Calculated properties

r2SCAN + spin-orbit coupling run on WFe3 in P4/mmm finished: orbital moment μ_L of W for spins parallel to the c axis = 0.037 μ_B, orbital magnetic moment of tungsten with spins along the a axis = 0.052 μ_B
r2SCAN run on PtMn₃Nb₂ in R-3m finished: zz component of the Pt electric-field-gradient tensor in its principal axis system = -4.57 ×10²¹ V/m², quadrupole asymmetry parameter for platinum = 0.30
r2SCAN+rVV10 with HSE06 band edges run on Pnma PbBi2S4(001) on P4mm PbTiO3(100) finished: conduction band offset of PbBi₂S₄ with respect to PbTiO₃ = -1.33 eV
r2SCAN + spin-orbit coupling run on V₂TiS₆ in C2/m finished: magneto-crystalline anisotropy energy density K_MCA = 0.018 MJ/m³, E_MAE = 0.0096 meV per magnetic atom
r2SCAN run on Ir₂Mg₄La in P4₂/mnm finished: zz component of the La electric-field-gradient tensor in its principal axis system = -1.82 ×10²¹ V/m², quadrupole asymmetry parameter for lanthanum = 0.52, abs(C_Q) for La = 9.07 MHz, highest-frequency La NQR line = 1.89 MHz
r2SCAN+rVV10 and r2SCAN run on BeMgTe₂ in Pmn2₁ finished: hole-polaron mass m_pol = 0.62 m_e
r2SCAN run on Gd0.125Bi0.875VO4 in I41/amd, random alloy finished: interaction parameter Ω = 0.026 eV per shared site, total spin moment per atom = 0.00 μ_B/atom
r2SCAN+rVV10 shifted to the HSE06 gap run on DyTbCl₃ in C2/m (remark: 4f levels left out) finished: linear absorption coefficient (direct transitions, 589 nm) = 25 per μm